Calculated properties

Calculations on a substrate-free (100) film of beta-Ga$_2$O$_3$ (C2/m) made up of 6 cationic layers (p(2×1), bare surfaces, 1 Sc_Ga per 35 Å² cell in the top cation layer, hkl on a = 12.2, b = 3.0, c = 5.8 Å) with one-shot HSE06 on r²SCAN+rVV10 orbitals and geometries (remark: not checked against measurements; the k-mesh can miss a band edge) yield an ionisation energy (face near the dopants) of 7.85 eV, an ionisation energy (far face) of 8.16 eV, an electron affinity (face near the dopants) of 3.74 eV, an electron affinity (far face) of 4.05 eV and a computed band gap (counting any surface states) of 4.1 eV.
Calculations on silicon carbide (space group F$\bar{4}$3m, No. 216) (uniaxial tension along [100] superimposed on a constant hydrostatic tensile stress of 2 GPa, other stress components relaxed, stress and strain relative to the hydrostatic state) with r2SCAN yield a strain enthalpy (at 30% tensile strain) of 983.5 meV/atom, a strain enthalpy (at 32.5% tensile strain) of 1132.1 meV/atom, a strain enthalpy (at 35% tensile strain) of 1283.5 meV/atom, a strain enthalpy (at 37.5% tensile strain) of 1434.7 meV/atom and a strain enthalpy (at 40% tensile strain) of 1582.8 meV/atom.
With r2SCAN, we obtain for H_i near the a-La$_2$O$_3$/a-SiO$_2$ interface (within amorphous La$_2$O$_3$, 4.0 Å off interface 1, attached to 1 O in charge state q = +2, to 2 La in charge state q = -1) (remark: one site in one model; shallow levels aren't counted; its depth differs with its charge) a stable charge with the Fermi level at the VBM of amorphous La2O3 of 2 e and a stable charge with the Fermi level at the CBM of amorphous La2O3 of -1 e.
With binary-encounter-Bethe (BEB) theory on G0W0 levels//ωB97X-D3(BJ), we obtain for gaseous Si(OMe)3(OAc) (name: (acetato)trimethoxysilane) (remark: not checked against measurements) an electron-impact ionization rate coefficient (Maxwellian electrons, kT = 2 eV) of 2.9e-16 m³/s, an electron-impact ionization rate coefficient (Maxwellian electrons, kT = 3 eV) of 3e-15 m³/s, an electron-impact ionization rate coefficient (Maxwellian electrons, kT = 5 eV) of 2.4e-14 m³/s and an electron-impact ionization rate coefficient (Maxwellian electrons, kT = 10 eV) of 1.4e-13 m³/s.
With r²SCAN+rVV10//rev-vdW-DF2, we obtain for SiH$_3$SiH$_2$SiH$_2$ adsorbed on a MnP-type RhSi(011) slab (axes b < a < c), Si-terminated and precovered with 8.8 Cl per nm² (lateral cell area: 1.58 nm²) (remark: the same calculation in rev-vdW-DF2 missed its lab check on clean surfaces) a formation energy (against SiH4(g) and H2(g)) of -1.82 eV and a change in adsorption energy from the clean surface (positive if weaker) of 0.21 eV.
Calculations on the band of the antisymmetric C-H stretch of CH3 bonded to Ga (2 modes per cell) at the reacting site after the step AlMe2* → AlMe* + Me* (earlier: AlMe3 monomer dissociates at its bond to Me) on bare amorphous-InGaZnO$_4$ surface (A$_{cell}$ = 1.2 nm²) with rev-vdW-DF2 (remark: not checked against measurements; one small patch, and a learned potential made the glass; the product may have lower forms) yield an infrared intensity (per cell, field normal to the surface) of 1.0 km/mol.
Calculations on the tungsten–oxygen complex (W$_{\mathrm{Hf}}$–O$_{\mathrm{i}}$) in HZO (space group Pc, No. 7) (polar orthorhombic phase, Hf and Zr in alternate (001) planes, charge -1, spin 1/2, about C1 symmetry, nucleus: Zr with 7 O at 2.05 to 2.28 Å, 3.48 Å from the atom with the most spin) with PBEsol on HSE06 geometries (remark: hardly checked against measurements for such a metal; the isotropic part is numerically unsure by about 3 MHz; the isotropic part lacks core polarization) yield an isotropic ⁹¹Zr hyperfine coupling a of -15.3 MHz.
Calculations on a rhenium substitutional on hafnium in hafnium carbide (space group Fm$\bar{3}$m, No. 225) with r2SCAN (remark: not checked against measurements) yield a solution energy (against bulk Re and bulk Hf) of 3.36 eV.
With TASK, we obtain for an O vacancy with 2 N in place of 2 O beside it near the interface of amorphous Al2O3 on β-Ga2O3(-201) (1.1 Å into the β-Ga2O3 from interface 1) (remark: one site in one model; the same calculation in HSE06 missed its lab check) a transition level above valence band of β-Ga2O3 (0/-2) of 2.51 eV.
With r2SCAN, we obtain for a Ga atom (bonded to 4 O; 2.94 Å from the defect) at an O vacancy with one H 2.4 Å away (charge -1; as H on metal; the missing O was bonded to 2 Ga and 1 Zn; the metals nearest to the vacant site are Ga at 1.5 Å, Zn at 1.7 Å, Ga at 2.1 Å, Ga at 2.6 Å and Ga at 2.9 Å) in non-crystalline Ga-Zn oxide of metal composition Ga:Zn = 5:1 (remark: not checked against measurements; a learned potential made the glass; metals trap two of the electrons; without the cell's charged background, about 0.2 eV higher per unit of positive charge; with the core hole its sign may differ) an initial-state Ga 1s binding-energy shift (relative to its element's mean in the defect-free film) of -0.07 eV and an initial-state Ga 1s binding-energy shift (relative to the same atom without the defect) of -0.05 eV.
With r2SCAN, we obtain for an O atom (bonded to 1 In and 2 Zn; 3.14 Å from the defect) at an O vacancy (charge 0; the missing O was bonded to 1 In and 2 Zn; nearest metals Zn at 1.6 Å, Zn at 1.6 Å, In at 1.9 Å, Zn at 3.3 Å and Zn at 3.4 Å) in non-crystalline In-Zn oxide of metal composition In:Zn = 1:2 (remark: such values missed their lab check; a learned potential made the glass) a quadrupole coupling C_Q of ¹⁷O of 5.47 MHz and a field-gradient asymmetry η of 0.28.
Calculations on an ordered monolayer of the carboxylic acid C7H5F9O2 (R-COOH → RCOO* + ½ H2, R = 1H,1H,2H,2H-perfluorohexyl) on pristine Al(111) (molecules packed at 2.9 per nm², 1 to a cell) with rev-vdW-DF2 (remark: not checked against measurements) yield a work function of the uncoated surface of 4.22 eV.